Simulation summary

PdNi2Zn3 (P4/mmm), (110) surface, 3.9 Å film | HSE06 | calculated Eg: 0.00 eV
IrPd3As8 (R-3, #148), (0001) surface, d_slab = 3.5 Å | HISS | calculated Eg: 0.00 eV
Pb2Sn2HgS5 (Cm, #8), (010) surface, d_slab = 6.2 Å | r2SCAN+SOC (remark: doubtful: it includes the strain energy of another functional's geometry) | surface energy γ: 0.30 J m⁻²
Hf8Al (I4/mmm), (101) surface, 7.8 Å film | TASK | mean density of states in a window of roughly ±0.2 eV centred on EF: 0.975 states/eV per atom
ScIrPtZn (F-43m, #216) | rVV10 | mean density of states in a window of roughly ±0.4 eV centred on EF: 0.371 states/eV per atom
SnGeS2Se2 (P2_1/m, #11), Ga-on-Sn substitution, substituted fraction x = 1/4 | r2SCAN (remark: doubtful: the moment doesn't fit the electron count, so bands are partly filled on this k-mesh) | net spin magnetization integrated over the cell: 0.778 μB | highest spin moment of any atom: 0.176 μB
V4W3Mn (P4/mmm, #123) | r2SCAN+rVV10 | mean density of states in a window of roughly ±0.4 eV centred on EF: 0.648 states/eV per atom
InAl4P5 (I-4m2, #119), neutral Al antisite on the In site, pure-element reservoirs, 50-atom supercell | SCAN (remark: doubtful: it includes the strain energy of another functional's geometry) | ΔEf: -0.90 eV